Computed values

crystal  system  functional  remark  result
glassy InGaZnO<sub>4</sub>  O atom (bonded to 2 In, 1 Ga and 1 Zn; to 1 In, 1 Ga and 1 Zn without the defect; 3.99 Å from the defect) at an O vacancy holding one H (charge -1; as H on metal; the missing O was bonded to 1 In, 2 Ga and 1 Zn; nearest metals Ga at 2.0 Å, Zn at 2.0 Å, Ga at 2.2 Å, In at 2.4 Å and Zn at 3.3 Å)  LAK on r2SCAN geometries  such values missed their lab check; a learned potential made the glass; it may ionize in a larger cell; metals trap two of the electrons, and in HSE06 such forms are almost never as stable as charge +1  quadrupole coupling C_Q of ¹⁷O 2.84 MHz
near-interface V_O, a-Al<sub>2</sub>O<sub>3</sub> on bixbyite In<sub>2</sub>O<sub>3</sub>(001)  0.0 Å into the amorphous Al2O3 from interface 2, total charge 0, reaction: the O vacancy + H2 → 2 H on its cations  r2SCAN + harmonic transition-state theory  one path at one site in one model; only H's modes are counted; no tunnelling; not checked against measurements  kinetic isotope effect on the forward rate, hydrogen over deuterium (at 125 °C) 4.0; kinetic isotope effect on the forward rate, hydrogen over deuterium (at 400 °C) 2.6; kinetic isotope effect on the reverse rate, hydrogen over deuterium (at 125 °C) 2.2; kinetic isotope effect on the reverse rate, hydrogen over deuterium (at 400 °C) 1.7
threefold-coordinated Si atom with one dangling bond and three Si neighbours, near the interface between SiO<sub>2</sub> and Si(001)  0.8 Å into the Si from interface 2  HSE06  one site in one model; this method failed its lab check  vertical level above valence band of Si (charge 0 to -1) 1.11 eV; relaxation energy after the vertical transition (charge 0 to -1) 0.29 eV; vertical level above valence band of Si (charge -1 to 0) 0.46 eV; relaxation energy after the vertical transition (charge -1 to 0) 0.36 eV; mass-weighted displacement ΔQ between the charge states (0/-1) 2.5 amu^½ Å
silver cluster containing 6 atoms, supported on tantalum(110)  unreacted with the surface  PBEsol  the same calculation in r2SCAN+rVV10 missed its lab check  energy of the heaped or upright form less the flat-lying form 1.00 eV